First-principles data

Compound  Case  Theory  Remark  (+1/0) charge transition level above the VBM of Si0.5Ge0.5 [eV]
Ge dangling bond (backed by two Si and one Ge) with added NH2 near the interface of SiO2 on relaxed Si0.5Ge0.5(001)  0.9 angstroms inside the Si0.5Ge0.5 from interface 1  HISS  one site in one model; a lower structure may be missing; the passivant also bonds to other atoms; its rebonding leaves an atom further out short of a bond; the same calculation in HSE06 missed its lab check  0.08